Q: What does PBEsol give for a Mo dopant on a W site in rhombohedral Cr2Ti2WC5 in R-3m (1 in 4)?
A: The substitution energy is -0.10 eV.

Q: What does MACE-MPA-0 (machine-learned potential) give for an Ir dopant on a Co site in tetragonal Ti2Rh2CoCuAl2 in P-4m2 (1 in 4)?
A: The substitution energy is -0.84 eV.

Task: estimate the PBEsol result for a Cd dopant on a Cu site in tetragonal SrPt2CuGa in I-4m2 (1 in 5).
Answer: substitution energy -0.23 eV

Task: estimate the r2SCAN result for a S dopant on an O site (next to 2 Bi) in rhombohedral Bi6MoO12 in R-3 (1 in 24) (remark: doubtful: the cells may differ in a second way, such as a distortion that only some of them made, so their differences needn't come from the stated change).
Answer: substitution energy 2.61 eV